[DFT-r2SCAN] BaFeAsO6 (P312, #149) (remark: not the ground state): formation energy = -1.8 eV/atom
[optB86b-vdW] CsGaS2-mC16 (C2/c) (remark: doubtful: it includes the strain energy of another functional's geometry): formation energy = -1.2 eV/atom
[DFT-r2SCAN] FePtNi2N (P4/mmm, #123) (remark: not the ground state; doubtful): formation energy = -0.1 eV/atom
[MACE-MPA-0 (machine-learned potential)] NbPt6Ga (P4/mmm, #123): formation energy = -0.6 eV/atom
[GAM] ZnHg3S3Se (R3m, #160): formation energy = -0.1 eV/atom
[DFT-r2SCAN] Hf2ZnGa (P4/mmm, #123): formation energy = -0.3 eV/atom
[SevenNet-l3i5 (machine-learned potential)] MgCeSn (I4/mmm, #139): formation energy = -0.4 eV/atom
[r²SCAN+SOC] CuTi2As3 (P-4m2, #115): formation energy = -0.6 eV/atom
[DFT-r2SCAN] TiMoN (P4/mmm, #123): formation energy = -1.0 eV/atom
[SevenNet-l3i5 (machine-learned potential)] V3Cu2 (I4/mmm, #139) (remark: doubtful: it relaxed to a cell whose proportions differ from the given one's by over 8%): formation energy = 0.0 eV/atom
[DFT (LDA)] Ba3Lu2S6 (I4/mmm, #139): formation energy = -2.2 eV/atom
[MS2] Ta3Pt (Pm-3n, #223): formation energy = -0.4 eV/atom
[rev-vdW-DF2] Pb3HgSe2Te2 (R-3m): formation energy = -0.4 eV/atom
[optPBE-vdW] ilmenite-type ZnMnO3: formation energy = -1.8 eV/atom
[MS1] InGa2BAsP3 (Cm): formation energy = -0.1 eV/atom
[optB88-vdW] YPt2Ga3 (P6/mmm, #191) (remark: doubtful: it includes the strain energy of another functional's geometry): formation energy = -0.7 eV/atom